According to rev-vdW-DF2//r²SCAN+rVV10, the reaction AsH3(g) → AsH2* + H* (dissociative adsorption; AsH2 goes to the Ga atom and H to the P atom) at two bonded surface atoms (bare Ga and bare P) on clean (110) surface of GaAs (surface supercell of 1.35 nm²) (remark: r2SCAN+rVV10 missed its lab check on barriers; the saddle may be that of another motion) has a forward barrier from an intermediate state of 0.91 eV, an apparent barrier referenced to separated reactants of 0.23 eV and a reverse barrier from an intermediate of 0.43 eV. At the rev-vdW-DF2//r²SCAN+rVV10 level, the etch step (*Si)2SnCl2 + Cl(g) → (*Si)SnCl3 + *Si• (Cl• breaking the Sn-Si back bond, from the Sn side; once the site has reacted with 1 Cl2; Sn in place of the reacting Si atom) on Si(100) 2×1 with both atoms of every dimer bearing one Cl (cell area 1.18 nm²) (remark: r2SCAN+rVV10 missed its lab check on barriers; a structure isn't fully relaxed; includes the strain of a crowded layer; its electronic state is in doubt; semilocal DFT tends to lower or remove radicals' barriers) shows an energy barrier referenced to an intermediate of 0.07 eV, an E_b,rev of 1.19 eV and a largest cumulative energy rise between any state and a later one on the reaction pathway of 0.07 eV. At the r2SCAN level, a Ga dangling bond with three N back-bonds and added SH near the Si3N4 interface on the polar faces of GaN (Si3N4/GaN interface 1, gallium-polar (0001) orientation of the GaN, 0.6 Å into the GaN) (remark: one site in one model; a metastable level in HSE06; the glass itself may hold the carrier; a lower structure may be missing; the passivant also bonds to other atoms; a nearby site is lower; a lower state of another sort isn't counted; the defect moves or rebonds away from this site; the carrier is trapped on other atoms nearby; its depth differs with its charge; the same calculation in HSE06 missed its lab check) shows a +1/0 CTL relative to the GaN VBM of 0.37 eV. According to HSE06, Al on Hf's site next to N on O's site in HfZrO4 [Pc] (polar orthorhombic phase, Hf and Zr in alternate (001) planes, charge +3, spin 1/2, on the O site with 2 Hf and 1 Zr at a mean 2.11 Å, about C1 symmetry, nucleus: Al with 4 O at 1.79 to 1.89 Å, 1 N at 1.94 Å, 1 Hf at 2.91 Å and 1 Zr at 2.93 Å, part of the defect, 1.94 Å from the atom with the most spin) has a ²⁷Al C_Q of 12.9 MHz, an EFG asymmetry parameter η of 0.76, a net spin within the atom's Voronoi cell of 0.017 electrons, a PAW-sphere s spin population of the atom of 0.004 electrons, a spin-up minus spin-down p occupation in the atom's PAW sphere of 0.008 electrons and a N_d↑ − N_d↓ in the atom's PAW sphere of 0.005 electrons.